Calculated properties

formula  system  theory  remark  co-adsorption energy of both molecules before reaction (negative if bound) [eV]  reaction energy (from the separated reactants to the adsorbed products, before desorption) [eV]
hydroxylated α-cristobalite SiO₂(101) (single silanols, 4.9 OH/nm²)  reaction O-Si(SiCl3)Cl2* + H2O + NH3 → O-Si(SiCl3)Cl(OH)* + NH3·HCl (co-reactant's ligand exchange; following O-H* + Si2Cl6 → O-Si(SiCl3)Cl2* + HCl; the grafted Si is bonded to one O of the surface; SiCl3 = trichlorosilyl), 1.63 nm² cell  HSE06-D3(BJ)//r2SCAN+rVV10 with a CCSD(T) cluster correction  not checked against measurements  -1.20  -2.10